First-principles data

Q: What does r2SCAN give for the (210) facet of ZrMnSi [No. 62]?
A: The work function is 4.3 eV.

Q: What does r2SCAN give for Ba₄YCuW₂O₁₂ [No. 166]?
A: The mean atomic volume is 14 A^3/atom.

Q: What does r2SCAN+rVV10 give for the (110) facet of Sr₂CaZr₃O₉ [No. 123] (atoms: as cut, against: GaAs)?
A: The E_vac − E_VBM (semilocal DFT) is 8.53 eV and the χ (semilocal DFT) is 4.63 eV.

Q: What does r2SCAN give for Ba₂Hf₇O₁₆ [No. 148]?
A: The ρ is 9.14 g/cm³, the energy above the convex hull of competing phases is 46 meV/atom and the cohesive energy is 7.46 eV/atom.